First-principles data

SrAg3Ga2 (P6/mmm) by r2SCAN => elastic constant C11 86.2 GPa, elastic constant C12 58.7 GPa, elastic constant C13 50.3 GPa, elastic constant C33 114 GPa, elastic constant C44 28.7 GPa
tetragonal Ir2Mg9Sr (I41/amd, #141) by r2SCAN => elastic constant C11 95.6 GPa, elastic constant C12 43.2 GPa, elastic constant C13 25.6 GPa, elastic constant C33 94.4 GPa, elastic constant C44 26.8 GPa, elastic constant C66 28.5 GPa
orthorhombic VTi2SbN (Cmcm, #63) by r2SCAN => elastic constant C44 87.0 GPa, elastic constant C55 81.2 GPa, elastic constant C66 81.4 GPa
triclinic CsB9H14 (P-1, #2) by r2SCAN => elastic constant C11 12.6 GPa, elastic constant C12 6.1 GPa, elastic constant C13 3.5 GPa, elastic constant C22 16.5 GPa, elastic constant C23 10.1 GPa, elastic constant C33 16.9 GPa
orthorhombic InScBa2S5 (Cmc21, #36) by r2SCAN+rVV10 => elastic constant C11 103 GPa, elastic constant C12 26.9 GPa, elastic constant C13 36.3 GPa, elastic constant C22 65.1 GPa, elastic constant C23 33.4 GPa, elastic constant C33 76.5 GPa
rhombohedral In3Sr3Ba (R-3m, #166) by r2SCAN => elastic constant C11 45.7 GPa, elastic constant C12 14.5 GPa, elastic constant C13 12.5 GPa, elastic constant C33 50.2 GPa, elastic constant C44 13.4 GPa, elastic constant C14 4.0 GPa
Sr4HfZr3O12 (P-1) by r2SCAN => elastic constant C11 273 GPa, elastic constant C12 114 GPa, elastic constant C13 102 GPa, elastic constant C22 276 GPa, elastic constant C23 90.4 GPa, elastic constant C33 292 GPa
triclinic C16H8S4Se4 (P-1, #2) by r2SCAN+rVV10 => elastic constant C44 5.8 GPa, elastic constant C55 10.0 GPa, elastic constant C66 6.5 GPa, elastic constant C14 -0.6 GPa, elastic constant C15 -3.2 GPa, elastic constant C16 2.4 GPa
MnNi4Al (C2/m) by r2SCAN => elastic constant C46 -4.8 GPa
monoclinic BaBON (P21/c, #14) by r2SCAN => elastic constant C11 114 GPa, elastic constant C12 54.4 GPa, elastic constant C13 56.9 GPa, elastic constant C22 171 GPa, elastic constant C23 53.6 GPa, elastic constant C33 96.8 GPa
monoclinic Al5Ag6 (Cm, #8) by r2SCAN => elastic constant C44 23.1 GPa, elastic constant C55 40.0 GPa, elastic constant C66 27.3 GPa, elastic constant C15 -13.4 GPa, elastic constant C25 11.5 GPa, elastic constant C35 -15.8 GPa
monoclinic SnSc6Sb5 (C2/m, #12) by r2SCAN+rVV10 => elastic constant C46 23.1 GPa
tetragonal Zn2Au2Sr (I4/mmm, #139) by r2SCAN => elastic constant C11 87.0 GPa, elastic constant C12 54.7 GPa, elastic constant C13 68.0 GPa, elastic constant C33 101 GPa, elastic constant C44 22.3 GPa, elastic constant C66 11.0 GPa
monoclinic Pd2O2F3 (C2/c, #15) by r2SCAN => elastic constant C44 85.3 GPa, elastic constant C55 31.1 GPa, elastic constant C66 44.6 GPa, elastic constant C15 10.8 GPa, elastic constant C25 -1.8 GPa, elastic constant C35 -9.7 GPa
Ca2MgIr2Sn3 (Cm) by r2SCAN => elastic constant C46 2.2 GPa
monoclinic C10H8CoN2S2 (C2/c, #15) by r2SCAN+rVV10 => elastic constant C44 4.5 GPa, elastic constant C55 4.1 GPa, elastic constant C66 27.9 GPa, elastic constant C15 3.2 GPa, elastic constant C25 2.8 GPa, elastic constant C35 2.3 GPa
monoclinic SnPtBa (C2/m, #12) by r2SCAN => elastic constant C44 20.2 GPa, elastic constant C55 14.2 GPa, elastic constant C66 29.3 GPa, elastic constant C15 14.5 GPa, elastic constant C25 12.1 GPa, elastic constant C35 -1.4 GPa
orthorhombic Sn6Rh6Sr (Immm, #71) by r2SCAN => elastic constant C11 240 GPa, elastic constant C12 78.0 GPa, elastic constant C13 78.6 GPa, elastic constant C22 338 GPa, elastic constant C23 79.3 GPa, elastic constant C33 240 GPa
tetragonal TaLiO3 (P4mm, #99) by r2SCAN => elastic constant C11 354 GPa, elastic constant C12 52.3 GPa, elastic constant C13 99.0 GPa, elastic constant C33 216 GPa, elastic constant C44 48.1 GPa, elastic constant C66 104 GPa
WMoTe2Se2 (P-3m1) by r2SCAN+rVV10 => elastic constant C11 165 GPa, elastic constant C12 36.5 GPa, elastic constant C13 11.3 GPa, elastic constant C33 46.7 GPa, elastic constant C44 17.0 GPa, elastic constant C14 -0.1 GPa
MnInTaO6 (P42nm) by r2SCAN+U => elastic constant C11 284 GPa, elastic constant C12 195 GPa, elastic constant C13 154 GPa, elastic constant C33 438 GPa, elastic constant C44 97.1 GPa, elastic constant C66 208 GPa
FeTeCl7 (P1) by r2SCAN+U+rVV10 => elastic constant C45 0.0 GPa, elastic constant C46 -0.1 GPa, elastic constant C56 -0.1 GPa
Ca5Al2 (Ibam) by r2SCAN => elastic constant C11 50.0 GPa, elastic constant C12 18.4 GPa, elastic constant C13 20.1 GPa, elastic constant C22 49.6 GPa, elastic constant C23 15.6 GPa, elastic constant C33 51.0 GPa
triclinic C7H6BrN3O (P-1, #2) by r2SCAN+rVV10 => elastic constant C44 6.2 GPa, elastic constant C55 12.7 GPa, elastic constant C66 11.0 GPa, elastic constant C14 -3.1 GPa, elastic constant C15 -5.2 GPa, elastic constant C16 4.0 GPa
rhombohedral SnBiCa2O6 (R3, #146) by r2SCAN => elastic constant C11 236 GPa, elastic constant C12 115 GPa, elastic constant C13 90.4 GPa, elastic constant C33 161 GPa, elastic constant C44 64.9 GPa, elastic constant C14 -1.6 GPa
tetragonal Sc2Cs2Sb2S (I4/mmm, #139) by r2SCAN+rVV10 => elastic constant C11 94.8 GPa, elastic constant C12 22.2 GPa, elastic constant C13 7.3 GPa, elastic constant C33 37.0 GPa, elastic constant C44 6.1 GPa, elastic constant C66 35.2 GPa
monoclinic Ca3P4O13 (C2/c, #15) by r2SCAN => elastic constant C46 -10.6 GPa
triclinic Y2As4O9 (P-1, #2) by r2SCAN => elastic constant C44 26.7 GPa, elastic constant C55 19.1 GPa, elastic constant C66 39.4 GPa, elastic constant C14 -2.7 GPa, elastic constant C15 0.8 GPa, elastic constant C16 -5.2 GPa
orthorhombic GeB4O7 (Pmn21, #31) by r2SCAN => elastic constant C11 308 GPa, elastic constant C12 69.2 GPa, elastic constant C13 30.0 GPa, elastic constant C22 344 GPa, elastic constant C23 28.6 GPa, elastic constant C33 345 GPa
orthorhombic PtY2 (Pnma, #62) by r2SCAN => elastic constant C11 104 GPa, elastic constant C12 52.4 GPa, elastic constant C13 56.0 GPa, elastic constant C22 113 GPa, elastic constant C23 59.7 GPa, elastic constant C33 113 GPa
orthorhombic ZnPdMg (Imma, #74) by r2SCAN => elastic constant C44 56.4 GPa, elastic constant C55 50.4 GPa, elastic constant C66 31.5 GPa
orthorhombic Ta2C (Pbcn, #60) by r2SCAN => elastic constant C44 136 GPa, elastic constant C55 156 GPa, elastic constant C66 158 GPa